Calculated properties

r²SCAN gives Ca1 F8 Mg2 Zn1 (Cmmm) (600 K) a lattice thermal conductivity κ$_{L}$ of an individual 100 nm crystallite along the a axis of 3.1 W m⁻¹ K⁻¹, a κ$_{L}$ along b in a single 100 nm grain of 2.3 W m⁻¹ K⁻¹ and a lattice thermal conductivity κ$_{L}$ of an individual 100 nm crystallite along the c axis of 3.6 W m⁻¹ K⁻¹. r²SCAN predicts that rutile SnO$_{2}$ (300 K) has a cubic anharmonic force as a percentage of the harmonic force at classical thermal displacements of 13, a Γ$_{4ph}$ as a percentage of Γ$_{total}$ for heat-carrying phonons of 4 and a percentage contribution of tunneling to thermal conductivity of 0.00.